DFT results

compound	case	functional	remark	¹¹⁵In quadrupole coupling C_Q (eQV_zz/h) [MHz]	asymmetry parameter of the nuclear quadrupole interaction
a-InGaZnO4 obtained at a quenching rate of 3 K ps⁻¹	In atom (neighbours O at 2.09, 2.13, 2.15, 2.24, 2.25 and 2.26 Å; nearest metal Ga at 2.89 Å; 2.22 Å from the defect) at an O vacancy (charge +2; the missing O was bonded to 3 In; nearest metals In at 2.2 Å, In at 2.3 Å, In at 2.4 Å, Zn at 2.8 Å and Ga at 3.4 Å)	r2SCAN	such values missed their lab check, which had only other elements; a learned potential made the glass; includes a lasting rearrangement of the glass; the sign means little, as η is near 1	-195	0.91